First-principles data

* rhombohedral Pb3WO6 in R3, no. 146: r²SCAN+rVV10 ρ_calc 9.76 g cm⁻³, crystal binding energy relative to isolated atoms 5.21 eV/atom
* Ni3GaAl2 in P4/mmm: DFT-r2SCAN ρ_calc 7.04 g cm⁻³, energy above the lowest-energy combination of other phases 10 meV atom⁻¹, crystal binding energy relative to isolated atoms 4.57 eV/atom, Fermi-level density of states 0.41 per eV per atom